[r²SCAN+rVV10] trigonal IrTe2: formation energy from the elements = -0.30 eV per atom
[r²SCAN+rVV10] SrGeBr4 (C2): formation energy from the elements = -1.45 eV per atom
[r2SCAN meta-GGA] SrGdSi4N7 (P63mc): formation energy from the elements = -1.43 eV per atom
[r²SCAN+rVV10] BaSrAs2 (P-62m): formation energy from the elements = -1.26 eV per atom
[r²SCAN+U] AgCrF6 (P-1): formation energy from the elements = -2.16 eV per atom
[r2SCAN meta-GGA] Y3Sc2Al3O12 garnet: formation energy from the elements = -3.71 eV per atom
[r2SCAN meta-GGA] La3CuSiS7 (P63): formation energy from the elements = -1.90 eV per atom
[r2SCAN meta-GGA] 1212-type TlBa2PrCu2O7: formation energy from the elements = -2.01 eV per atom
[r2SCAN meta-GGA] Sc3TaO7 (C2221): formation energy from the elements = -3.56 eV per atom
[r2SCAN meta-GGA] MgP2 (P43212): formation energy from the elements = -0.48 eV per atom
[r²SCAN+rVV10] KYS2 (R-3m): formation energy from the elements = -2.21 eV per atom
[r²SCAN+rVV10] K2NiAs2 (Cmcm): formation energy from the elements = -0.53 eV per atom